Crystal, Symmetry, Case, Method, Result
Sn3Ge3STe5, P1, -, M06-SX, calculated largest energy gap near the Fermi level 0.429 eV; calculated E_gap (HOMO-LUMO) 0.429 eV
intermetallic Sc4FeGa3, P4/mmm, "(110) facet, 6.8 Å slab", r2SCAN+rVV10, vacuum work function 4.00 eV